First-principles data

Calculations on Ba₃Lu₄O₉ (R3) (-0.75% uniaxial strain along [1-100]) with DFT-r2SCAN yield an energy relative to the unstrained cell of 0.500 meV/atom and a uniaxial stress, positive in tension of -1.270 GPa. Calculations on β-mercury sulfide (+1% biaxial strain in the (001) plane) with WC yield an energy relative to the unstrained cell of 0.681 meV/atom and a mean in-plane stress, positive in tension of 0.437 GPa.